Simulation summary

crystal & system & functional & remark & quadrupole coupling C_Q of ¹⁷O [MHz] & field-gradient asymmetry η \\
\hline
amorphous InGaZnO4 (cooled at 270 K/ps) & O atom (bonded to 1 In and 2 Ga; 2.90 Å from the defect) at interstitial H (charge -1; as H on metal; nearest metals Ga at 1.6 Å, Zn at 2.3 Å, Zn at 2.5 Å, In at 3.1 Å and Ga at 3.1 Å) & DFT (r2SCAN) & such values missed their lab check; a learned potential made the glass; usually not the lowest form at this charge & 4.58 & 0.25 \\